DFT results

| Formula | System | Theory | Remark | Result |
|---|---|---|---|---|
| methyl-functionalized amorphous SiO2 (model of SiOCH) with 2.8 Si-CH3/nm² and 1.4 OH/nm² | reaction O-H* + Ge2H6 → O-GeH2(GeH3)* + H2, surface cell area 1.45 nm², p = 10 Pa | transition-state theory on r2SCAN+rVV10 | this method missed its lab check on sticking probabilities; one patch of a glass that a learned potential made; the slab may have a lower form | log10 of the net turnover frequency in s⁻¹ at 150 °C, neglecting competing reactions -17.8; log10 of the net turnover frequency in s⁻¹ at 250 °C, neglecting competing reactions -14.4; log10 of the net turnover frequency in s⁻¹ at 350 °C, neglecting competing reactions -12.0; log10 of the net turnover frequency in s⁻¹ at 450 °C, neglecting competing reactions -10.3 |
| bare W(110) | reaction SiMe2(C2H4CF3)(NMe2) → SiMe2(C2H4CF3)* + NMe2* (SiMe2(C2H4CF3)(NMe2) = (dimethylamino)dimethyl(3,3,3-trifluoropropyl)silane), 1.13 nm² cell, gas at 10 Pa | transition-state theory on r2SCAN+rVV10 | this method missed its lab check on sticking probabilities; a lower path may exist; crowded by its periodic images; the product can fall back, so it assumes a further step that takes 1 s; with estimated vibrations | log10 of the net turnover frequency in s⁻¹ at 150 °C, neglecting competing reactions 4.2; log10 of the net turnover frequency in s⁻¹ at 250 °C, neglecting competing reactions 4.2; log10 of the net turnover frequency in s⁻¹ at 350 °C, neglecting competing reactions 3.5; log10 of the net turnover frequency in s⁻¹ at 450 °C, neglecting competing reactions 0.9 |
| amorphous Si3N4 with 4.3 NH2 and 4.3 NH per nm² | reaction [C5H7O2]* + Ru(dmbd)(CO)3 → [C5H7O2]Ru(dmbd)(CO)2* + CO (Ru(dmbd)(CO)3 = tricarbonyl(2,3-dimethylbutadiene)ruthenium) at a full inhibitor layer of acetylacetone (enol) (bound by Hacac + NH2* → C5H7O2* + NH3; 3.4 per nm²), 1.16 nm² cell, gas at 10 Pa | transition-state theory on HSE06-D3(BJ)//r2SCAN+rVV10 | not checked against measurements; an unconfirmed saddle; its edge-sharing tetrahedra may be unusually reactive; one patch of a glass that a learned potential made; the slab has a lower form; with estimated vibrations | log10 of the net turnover frequency in s⁻¹ at 150 °C, neglecting competing reactions -14.3; log10 of the net turnover frequency in s⁻¹ at 250 °C, neglecting competing reactions -11.7; log10 of the net turnover frequency in s⁻¹ at 350 °C, neglecting competing reactions -9.9 |
| Ru (0001), bare | reaction MeSH → CH3S* + H* (MeSH = methanethiol), surface cell area 1.01 nm², p = 10 Pa | transition-state theory on r2SCAN+rVV10 | this method missed its lab check on sticking probabilities; with estimated vibrations | log10 of the net turnover frequency in s⁻¹ at 150 °C, neglecting competing reactions 4.6; log10 of the net turnover frequency in s⁻¹ at 250 °C, neglecting competing reactions 4.5; log10 of the net turnover frequency in s⁻¹ at 350 °C, neglecting competing reactions 4.5; log10 of the net turnover frequency in s⁻¹ at 450 °C, neglecting competing reactions 4.5 |
| TiN(111), with a full layer of O in the places of the next N, and H on one O in three | reaction Ru(tmm)(CO)3 → Ru(tmm)(CO)2* + CO (Ru(tmm)(CO)3 = tricarbonyl(trimethylenemethane)ruthenium), 0.93 nm² cell, gas at 10 Pa | transition-state theory on rev-vdW-DF2//r2SCAN+rVV10 | this method missed its lab check on sticking probabilities; a structure isn't fully relaxed; an approximate top, which may be no true saddle; with estimated vibrations | log10 of the net turnover frequency in s⁻¹ at 150 °C, neglecting competing reactions -15.1; log10 of the net turnover frequency in s⁻¹ at 250 °C, neglecting competing reactions -12.3; log10 of the net turnover frequency in s⁻¹ at 350 °C, neglecting competing reactions -10.4; log10 of the net turnover frequency in s⁻¹ at 450 °C, neglecting competing reactions -8.9 |
| a-HfO2 with a surface OH coverage of 6.7 per nm² | reaction OH* + EtSH → SEt* + H2O (EtSH = ethanethiol), surface cell area 1.19 nm², p = 10 Pa | transition-state theory on rev-vdW-DF2//r2SCAN+rVV10 | this method missed its lab check on sticking probabilities; an approximate top, which may be no true saddle; one patch of a glass that a learned potential made | log10 of the net turnover frequency in s⁻¹ at 150 °C, neglecting competing reactions 1.2; log10 of the net turnover frequency in s⁻¹ at 250 °C, neglecting competing reactions 1.7; log10 of the net turnover frequency in s⁻¹ at 350 °C, neglecting competing reactions 1.9; log10 of the net turnover frequency in s⁻¹ at 450 °C, neglecting competing reactions 2.0 |
| Cu (111), bare | reaction RuO4 → RuO3* + O* at a full inhibitor layer of benzotriazole (bound by benzotriazole → C6H4N3* + ½ H2; 4.7 per nm²), surface cell area 1.48 nm², p = 10 Pa | transition-state theory on optB88-vdW//r2SCAN+rVV10 | not checked against measurements; from a constrained structure, not a true saddle; the adsorbed precursor is ionized, so this holds only at about one per cell; the inhibitors move aside, over an unknown barrier; the rate leaves out the wait in a deeper state, so may be far too fast; the top may be a constrained point on the way into the layer; with estimated vibrations | log10 of the net turnover frequency in s⁻¹ at 150 °C, neglecting competing reactions -10.8; log10 of the net turnover frequency in s⁻¹ at 250 °C, neglecting competing reactions -8.6; log10 of the net turnover frequency in s⁻¹ at 350 °C, neglecting competing reactions -7.1 |
| amorphous Al2O3 with 7.2 OH per nm² | reaction C3H9Si* + H2 → C3H10Si + H* at a full inhibitor layer of hexamethyldisilazane (bound by SiMe3(NHSiMe3) + H* → SiC3H9* + SiC3H11N; 2.7 per nm²), 1.11 nm² cell, gas at 10 Pa | transition-state theory on ωB97M-V//r2SCAN+rVV10 | r2SCAN+rVV10 missed its lab check on layers' densities and losses; one patch of a glass that a learned potential made; the slab has a lower form; with estimated vibrations | log10 of the net turnover frequency in s⁻¹ at 150 °C, neglecting competing reactions -25.3; log10 of the net turnover frequency in s⁻¹ at 250 °C, neglecting competing reactions -20.0; log10 of the net turnover frequency in s⁻¹ at 350 °C, neglecting competing reactions -16.4; log10 of the net turnover frequency in s⁻¹ at 450 °C, neglecting competing reactions -13.8 |
| AlN(0001) with every outermost Al atom capped, 75% by NH2 and 25% by NH3 | reaction N-H* + Hf(NEtMe)4 → N-Hf(NEtMe)3* + HNEtMe (Hf(NEtMe)4 = tetrakis(ethylmethylamido)hafnium), surface cell area 1.00 nm², p = 10 Pa | transition-state theory on HSE06-D3(BJ)//r2SCAN+rVV10 | r2SCAN+rVV10 missed its lab check on sticking probabilities; crowded by its periodic images; the polar slab has an unscreened field | log10 of the net turnover frequency in s⁻¹ at 150 °C, neglecting competing reactions -5.3; log10 of the net turnover frequency in s⁻¹ at 250 °C, neglecting competing reactions -5.2; log10 of the net turnover frequency in s⁻¹ at 350 °C, neglecting competing reactions -5.1; log10 of the net turnover frequency in s⁻¹ at 450 °C, neglecting competing reactions -5.1 |
| a-Ta2O5 with a surface OH coverage of 4.7 per nm² | reaction O-H* + Hf(NMe2)4 → O-Hf(NMe2)3* + HNMe2 (Hf(NMe2)4 = tetrakis(dimethylamido)hafnium), surface cell area 1.27 nm², p = 10 Pa | transition-state theory on ωB97M-V//r2SCAN+rVV10 | r2SCAN+rVV10 missed its lab check on sticking probabilities; an upper limit; no saddle was found; one patch of a glass that a learned potential made; the slab has a lower form; with estimated vibrations | log10 of the net turnover frequency in s⁻¹ at 150 °C, neglecting competing reactions 4.1; log10 of the net turnover frequency in s⁻¹ at 250 °C, neglecting competing reactions 4.1; log10 of the net turnover frequency in s⁻¹ at 350 °C, neglecting competing reactions 4.0; log10 of the net turnover frequency in s⁻¹ at 450 °C, neglecting competing reactions 4.0 |
| amorphous WO3 with 4.1 OH per nm² (a model of tungsten's native oxide) | reaction O-H* + Ru(tmm)(CO)3 → O-Ru(CO)3(tmm·H)* (Ru(tmm)(CO)3 = tricarbonyl(trimethylenemethane)ruthenium) at a full inhibitor layer of (dimethylamino)trimethylsilane (bound by SiMe3(NMe2) + H* → SiC3H9* + C2H7N; 2.7 per nm²), 1.46 nm² cell, gas at 10 Pa | transition-state theory on HSE06-D3(BJ)//r2SCAN+rVV10 | not checked against measurements; a higher saddle may lie on the way; one patch of a glass that a learned potential made; the product can fall back, so it assumes a further step that takes 1 s; with estimated vibrations | log10 of the net turnover frequency in s⁻¹ at 150 °C, neglecting competing reactions -44.5; log10 of the net turnover frequency in s⁻¹ at 250 °C, neglecting competing reactions -38.7; log10 of the net turnover frequency in s⁻¹ at 350 °C, neglecting competing reactions -34.7 |
| hydroxylated monoclinic ZrO2(-111), with 4.5 bridging OH per nm² | reaction BuSH → SBu* + H* (by S-H scission; BuSH = butanethiol), 1.33 nm² cell, gas at 10 Pa | transition-state theory on r2SCAN+rVV10 | this method missed its lab check on sticking probabilities; includes a rearrangement of the surface; the product can fall back, so it assumes a further step that takes 1 s | log10 of the net turnover frequency in s⁻¹ at 150 °C, neglecting competing reactions 0.1; log10 of the net turnover frequency in s⁻¹ at 250 °C, neglecting competing reactions -2.5; log10 of the net turnover frequency in s⁻¹ at 350 °C, neglecting competing reactions -4.4; log10 of the net turnover frequency in s⁻¹ at 450 °C, neglecting competing reactions -5.7 |